ZnCu₂SiSeS₃ [#8] | Boltzmann equation in r2SCAN | Wigner coherence term as a fraction of the total lattice thermal conductivity at 300 K (r2SCAN, Boltzmann transport) 1.70 % | max/min LTC anisotropy at 300 K (DFT-r2SCAN + BTE) 1.15 | κ_lat along the lowest-conductivity axis (T = 300 K, BTE, r²SCAN) 6.47 W/(m·K) | mean relative spectral width of the phonon modes at 300 K from Boltzmann transport theory at the r²SCAN level 2.49 % | Tr(κ_L)/3 (r2SCAN, T = 300 K) 6.82 W/(m·K)
La₃SbN₂ [#11], temperature: 600, bands: hse06, carriers: electrons, doping: 19 | r2SCAN's bands fitted to HSE06's (with spin-orbit coupling) | E_g used (HSE06+SOC) 1.31 eV